crystal  space group  functional  E_f [eV atom⁻¹]
Ca1 Cu1 Sr1  Pnma, No. 62  GGA-PBE  -0.04
Be1 Mg4 Ni2  I4/mmm, No. 139  r2SCAN+rVV10  0.09
Ir2 Tm1 Zn4  P42/mnm, No. 136  r²SCAN  -0.45
Bi2 F5 K3 O2  I4/mmm, No. 139  r²SCAN  -2.42
Li1 Rb1 S1  P213, No. 198  r²SCAN  -1.34
Tl3Au4Te3  P-1  GGA-PBEsol  -0.12
Be1 Os1 Si1  Pnma, No. 62  r²SCAN  -0.40
HfNbOsB  Amm2  r²SCAN  -0.71
Cr1 F6 Mn1 Rb1  F-43m, No. 216  r²SCAN  -3.06
Ag1 F6 Na2  P21/c, No. 14  r2SCAN+rVV10  -1.95
TlNbO4  P2/c  r²SCAN  -2.04
BaLaMn2O6  Fm-3m  r²SCAN  -2.78
N5 Sc2 Ta1 Ti1  Cm, No. 8  GGA-PBEsol  -1.64
KPt2Se3  R-3m  rev-vdW-DF2  -0.61
Ba1 O3 Ta1  Pm-3m, No. 221  r²SCAN  -3.14
Cd1 P7 Rb1  P-3, No. 147  r²SCAN  -0.26
β-TaON  P21/c  GGA-PBE  -1.91
KAlTiO4  I-4  r²SCAN  -3.04
bismuth scandium oxide  R3c, No. 161  r2SCAN+rVV10  -2.61
Mn4 O3 Se1  P-4m2, No. 115  r2SCAN+rVV10  -1.63
Bi1 Fe3 O6  R3, No. 146  r2SCAN+U  -1.55
Nb4 O5  I4/mmm, No. 139  r²SCAN  -1.94
Ni3 Se2 Sr2  R-3m, No. 166  r²SCAN  -0.75
hexagonal ZrRuAs  -  r²SCAN  -0.94